First-principles data

According to r²SCAN+rVV10, a (210)-oriented orthorhombic BiCaLi surface (space group Pnma) has an IP of 4.2 eV.
According to r2SCAN meta-GGA, monoclinic NbTaO2N2 (space group P2_1) has a calculated band gap of 2.1 eV.